crystal	symmetry	method	density of states N(E) averaged over approximately EF ± 0.2 eV [states/eV per atom]
cubic Pt6ZnSb	Fm-3m	optB88-vdW	0.640